At the DFT-HSE06 level, tetragonal AgCuAl2S4 (space group #121) (P = 5 GPa) shows a relative volume change of -5.655 %.
At the r²SCAN+rVV10 level, rhombohedral FeBr3 (space group #148) (P = 2 GPa) shows a relative volume change of -8.021 %.
At the DFT-r2SCAN level, μ-Nb6Co7 (P = 5 GPa) shows a relative volume change of -4.487 %.
According to DFT-r2SCAN, Sc2TiInO6 (space group R3) (at 2 GPa) has a relative volume change of -1.047 %.
According to DFT-HSE06, K2NiF4-type Ca2SiO4 (space group I4/mmm) (at 8 GPa) has a relative volume change of -4.068 %.
At the DFT-r2SCAN level, tetragonal V5Se4 (space group #87) (P = 12 GPa) shows a relative volume change of -8.160 %.
According to DFT-PBEsol, tetragonal Rh8Co (space group #139) (P = 6 GPa) (remark: doubtful: the cells may be in different spin or electronic states, so their differences needn't come from the stated change) has a relative volume change of -1.570 %.
At the DFT-r2SCAN level, Mg2In3MnS8 (space group R-3m) (at 1.5 GPa) shows a relative volume change of -1.953 %.